DFT results

Within HSE06, K2NaAs (F-43m, no. 216) is found to have a computed energy band gap of 1.2 eV. Within HSE06, Cs2Ba2PtPo2 (R-3m, no. 166) is found to have a computed energy band gap of 1.8 eV.